{"compound": "ordered VW0.5Mo0.5Si4", "space_group": "P2/m, no. 10", "system": "vanadium-site hafnium (site 2 of 2), 1 out of 4", "method": "TM", "remark": "doubtful: it includes the strain energy of another functional's geometry", "energy of substitution [eV]": 0.8}
{"compound": "ordered LaRuGe0.5Si0.5", "space_group": "P4mm, no. 99", "system": "silicon-site lead, 1 out of 4", "method": "PET-OMAD-S (machine-learned potential)", "energy of substitution [eV]": 1.8}
{"compound": "ordered Sn0.5Ge0.25Si0.25", "space_group": "P-6m2, no. 187", "system": "silicon-site indium, 1 out of 8", "method": "WC", "remark": "doubtful: it includes the strain energy of another functional's geometry", "energy of substitution [eV]": 0.4}
{"compound": "La3NiPd2Sn3", "space_group": "P31m, no. 157", "system": "tin-site gallium, 1 out of 9", "method": "DFT-PBEsol", "energy of substitution [eV]": 0.4}
{"compound": "As3GaIn2", "space_group": "Pm, no. 6", "system": "arsenic-site carbon (site 3 of 6), 1 out of 12", "method": "MACE-MPA-0 (machine-learned potential)", "energy of substitution [eV]": 2.6}
{"compound": "InPd6Ti", "space_group": "P4/mmm, no. 123", "system": "titanium-site manganese, 1 out of 4", "method": "DFT-PBEsol", "energy of substitution [eV]": 2.4}
{"compound": "Pt2Si", "space_group": "P31m", "system": "Sn substituting for Pt (11-fold site), 1 in 18", "method": "rev-vdW-DF2", "remark": "doubtful: it includes the strain energy of another functional's geometry", "energy of substitution [eV]": 2.0}
{"compound": "Al2CuRh", "space_group": "Fm-3m, no. 225", "system": "aluminum-site tin, 1 out of 16", "method": "MACE-MPA-0 (machine-learned potential)", "energy of substitution [eV]": 1.6}
{"compound": "Cd2Zn5Te7", "space_group": "P1", "system": "Hg substituting for Zn (site 2 of 5), 1 in 10", "method": "r2SCAN+D3(BJ)-ATM+SOC", "remark": "doubtful: it includes the strain energy of another functional's geometry", "energy of substitution [eV]": 0.7}
{"compound": "Mn5Si3-type Si3Y5", "system": "yttrium-site lanthanum (8-fold site), 1 out of 20", "method": "DFT-r2SCAN", "energy of substitution [eV]": 0.5}
{"compound": "Ga2Al2N3As", "space_group": "P1", "system": "Ge substituting for As (next to 1 Al and 3 Ga), 1 in 4", "method": "DFT-HSE06", "remark": "doubtful: it includes the strain energy of another functional's geometry", "energy of substitution [eV]": 1.0}
{"compound": "Al2Cu3GaSe6", "space_group": "C2, no. 5", "system": "aluminum-site tin (site 1 of 3), 1 out of 8", "method": "vdW-DF-C09", "remark": "doubtful: it includes the strain energy of another functional's geometry", "energy of substitution [eV]": 2.0}
{"compound": "PPdRu", "space_group": "F-43m, no. 216", "system": "palladium-site platinum, 1 out of 8", "method": "DFT-PBEsol", "energy of substitution [eV]": 0.0}
{"compound": "Au2Nb", "space_group": "P6/mmm, no. 191", "system": "niobium-site zinc, 1 out of 9", "method": "PBEsol+D3(BJ)+SOC", "remark": "doubtful", "energy of substitution [eV]": 1.4}
{"compound": "AuMg2Y", "space_group": "F-43m, no. 216", "system": "yttrium-site scandium, 1 out of 8", "method": "optPBE-vdW", "energy of substitution [eV]": 0.1}
{"compound": "C2HfTa", "space_group": "R-3m, no. 166", "system": "tantalum-site zirconium, 1 out of 7", "method": "PET-OMat-S (machine-learned potential)", "energy of substitution [eV]": -0.5}